According to DFT-PBEsol, Sr2TlInBrCl5 in P1 has a speed of sound (shear waves, polycrystal) of 1.245 km/s and a Debye temperature derived from elastic moduli of 129.7 K.
At the DFT-PBEsol level, Cd$_{4}$MgHgSe$_{5}$Te in Cm shows a speed of sound (shear waves, polycrystal) of 1.565 km/s and a Debye temperature derived from elastic moduli of 171.1 K.
At the DFT-PBEsol level, Zn5Se3Te2 in Imm2 shows a speed of sound (shear waves, polycrystal) of 2.191 km/s and a Debye temperature derived from elastic moduli of 250.9 K.
At the PET-MAD-S 1.6 (machine-learned potential) level, Ca$_{3}$La$_{3}$AsP$_{2}$S$_{3}$ in Cm shows a speed of sound (shear waves, polycrystal) of 3.033 km/s and a Debye temperature derived from elastic moduli of 336.4 K.
According to DFT-PBEsol, Ta$_{2}$Nb$_{2}$Co$_{4}$Si$_{3}$Ge in I-42m has a speed of sound (shear waves, polycrystal) of 3.589 km/s and a Debye temperature derived from elastic moduli of 486.8 K.
At the DFT-PBEsol level, K$_{2}$MgBrClI$_{2}$ in Immm shows a speed of sound (shear waves, polycrystal) of 1.578 km/s and a Debye temperature derived from elastic moduli of 163.6 K.
At the DFT-PBEsol level, Hf$_{3}$Ti$_{3}$In$_{2}$ in C222 shows a speed of sound (shear waves, polycrystal) of 2.515 km/s and a Debye temperature derived from elastic moduli of 310.5 K.
At the DFT-PBEsol level, Sr$_{2}$AgAuPSb in Cm shows a speed of sound (shear waves, polycrystal) of 2.151 km/s and a Debye temperature derived from elastic moduli of 243.5 K.
At the DFT-PBEsol level, Ga2AlPAs2 in Cm shows a speed of sound (shear waves, polycrystal) of 3.184 km/s, a Debye temperature derived from elastic moduli of 376.4 K and a hole effective mass m$_{h}$* harmonically averaged over directions of 0.191 mₑ.
At the MACE-MPA-0 (machine-learned potential) level, Cr$_{8}$MgGa in P-1 shows a speed of sound (shear waves, polycrystal) of 3.575 km/s and a Debye temperature derived from elastic moduli of 507.1 K.
At the DFT-PBEsol level, CsRbIn$_{2}$Br$_{6}$ in Cm shows a speed of sound (shear waves, polycrystal) of 0.884 km/s and a Debye temperature derived from elastic moduli of 84.60 K.
At the DFT-PBEsol level, Cu$_{4}$Zn$_{2}$SiGeS$_{8}$ in Pm shows a speed of sound (shear waves, polycrystal) of 2.927 km/s and a Debye temperature derived from elastic moduli of 373.2 K.
According to DFT-PBEsol, Al$_{6}$NP$_{5}$ in P3m1 has a speed of sound (shear waves, polycrystal) of 4.088 km/s and a Debye temperature derived from elastic moduli of 512.9 K.
According to DFT-PBEsol, Mg4GeSe5 in I4/m has a speed of sound (shear waves, polycrystal) of 3.036 km/s and a Debye temperature derived from elastic moduli of 365.5 K.
At the DFT-PBEsol level, Ca8N2Sb2TeSe in Amm2 shows a speed of sound (shear waves, polycrystal) of 2.958 km/s and a Debye temperature derived from elastic moduli of 335.0 K.
According to DFT-PBEsol, CsRhF$_{6}$ in R-3 has a speed of sound (shear waves, polycrystal) of 1.134 km/s and a Debye temperature derived from elastic moduli of 144.1 K.
According to DFT-r2SCAN, TaMo$_{2}$Pt in Ama2 has a speed of sound (shear waves, polycrystal) of 2.657 km/s and a Debye temperature derived from elastic moduli of 351.3 K.
According to DFT-r2SCAN, CsInTe$_{2}$ in C2 has a speed of sound (shear waves, polycrystal) of 0.931 km/s and a Debye temperature derived from elastic moduli of 83.02 K.
According to MACE-MPA-0+D3(BJ) (machine-learned potential), Y$_{2}$AlGaO$_{4}$S$_{2}$ in I4mm has a speed of sound (shear waves, polycrystal) of 3.791 km/s and a Debye temperature derived from elastic moduli of 511.1 K.
At the DFT-PBEsol level, Sc$_{4}$Au$_{4}$SnGe$_{3}$ in P-43m shows a speed of sound (shear waves, polycrystal) of 2.284 km/s and a Debye temperature derived from elastic moduli of 278.3 K.
At the MACE-MPA-0 (machine-learned potential) level, Nb4Ni4Si3Ge in I4mm shows a speed of sound (shear waves, polycrystal) of 3.449 km/s and a Debye temperature derived from elastic moduli of 476.6 K.
According to DFT-PBEsol, Al$_{2}$HF$_{5}$ in C2 has a speed of sound (shear waves, polycrystal) of 4.384 km/s and a Debye temperature derived from elastic moduli of 640.9 K.
At the PET-OMAD-S (machine-learned potential) level, Mg$_{2}$SnSiO$_{6}$ in R3 shows a speed of sound (shear waves, polycrystal) of 4.469 km/s and a Debye temperature derived from elastic moduli of 685.7 K.
According to DFT-PBEsol, MgZnGe$_{2}$O$_{6}$ in R3 has a speed of sound (shear waves, polycrystal) of 3.820 km/s and a Debye temperature derived from elastic moduli of 592.5 K.